Calculated properties

- Zn$_3$PdSc$_4$ in Im$\bar{3}$m, cubic, (321)-oriented surface: r²SCAN surface formation energy 1.52 J m⁻²